{"formula": "neutral complex [Ag(NO3)(H2O)3] in water", "case": "distorted tetrahedral, singlet, ligand bound by 1 O; ligand, in any protonation state: nitrate", "xc": "B3LYP-D4/C-PCM with no outer waters", "bond distance d(O–H) for the H with the most positive atomic charge [Å]": 0.971, "zero-point energy [kJ/mol]": 226.2, "CN_Ag": 4}
{"formula": "aqueous H4P2O7", "case": "singlet, closed by a hydrogen bond from an acidic OH to another of its oxygens, protonated at phosphoryl O ×4; ligand, in any protonation state: pyrophosphate", "xc": "B3LYP-D4/C-PCM with no outer waters", "bond distance d(O–H) for the H with the most positive atomic charge [Å]": 0.976, "zero-point energy [kJ/mol]": 192.0}
{"formula": "neutral complex [Fe(OH)3(H2O)3] in water", "case": "distorted octahedral, sextet", "xc": "B3LYP-D4/C-PCM with no outer waters", "bond distance d(O–H) for the H with the most positive atomic charge [Å]": 0.971, "zero-point energy [kJ/mol]": 287.7, "CN_Fe": 6}
{"formula": "neutral complex [Si(OH)4] in water", "case": "tetrahedral configuration, multiplicity 1", "xc": "B3LYP-D4/C-PCM with no outer waters", "bond distance d(O–H) for the H with the most positive atomic charge [Å]": 0.969, "zero-point energy [kJ/mol]": 148.4, "harmonic vibrational wavenumber of the in-phase Si–ligand stretch [1/cm]": 768, "CN_Si": 4}
{"formula": "[CeF2(H2O)6]⁺(aq)", "case": "dodecahedral, doublet", "xc": "B3LYP-D4/C-PCM with no outer waters", "bond distance d(O–H) for the H with the most positive atomic charge [Å]": 0.970, "zero-point energy [kJ/mol]": 373.2, "CN_Ce": 8}
{"formula": "neutral complex [Fe(C4H4O6)(H2O)3] in water", "case": "octahedral, quintet, ligand bound by 1 alcohol OH and 2 carboxyl O, protonated at alcohol O and coordinated alcohol O; ligand, in any protonation state: L-tartrate", "xc": "B3LYP-D4/C-PCM with no outer waters", "bond distance d(O–H) for the H with the most positive atomic charge [Å]": 0.971, "zero-point energy [kJ/mol]": 431.4, "CN_Fe": 6}
{"formula": "neutral complex [Ta(C2H6O7P2)(OH)3(H2O)] in water", "case": "octahedral, singlet, ligand bound by 2 phosphoryl O, protonated at alcohol O and phosphoryl O ×2; ligand, in any protonation state: 1-hydroxyethane-1,1-diphosphonate", "xc": "B3LYP-D4/C-PCM with no outer waters", "bond distance d(O–H) for the H with the most positive atomic charge [Å]": 0.974, "zero-point energy [kJ/mol]": 449.2, "CN_Ta": 6}
{"formula": "[Pt(C2H3N3)(H2O)3]²⁺(aq)", "case": "square planar, singlet, ligand bound by 1 ring N, protonated at ring N; ligand, in any protonation state: 1,2,4-triazole", "xc": "B3LYP-D4/C-PCM with no outer waters", "bond distance d(O–H) for the H with the most positive atomic charge [Å]": 0.976, "zero-point energy [kJ/mol]": 368.8, "CN_Pt": 4}